- a 4-atom Re cluster on monolayer WSe2, unreacted with the surface: GGA-PBEsol (remark: the same calculation in r2SCAN+rVV10 missed its lab check) energy of the heaped or upright form less the flat-lying form -0.86 eV
- a 5-atom Ir cluster on bare TaC(100), unreacted with the surface: RPBE (remark: the same calculation in r2SCAN+rVV10 missed its lab check; a larger cell may hold a lower, longer shape) energy of the heaped or upright form less the flat-lying form -0.47 eV
- m-HfO<sub>2</sub>(-111)-supported Ta_6 cluster (bare support), no chemical reaction with the support: r²SCAN+rVV10 (remark: this method missed its lab check; the program warned about an electronic state; the flat form isn't level) energy of the heaped or upright form less the flat-lying form -1.37 eV
- a 5-atom Cu cluster on Cu(100), unreacted with the surface: r²SCAN+rVV10 (remark: this method missed its lab check; a larger cell may hold a lower, longer shape) energy of the heaped or upright form less the flat-lying form 0.59 eV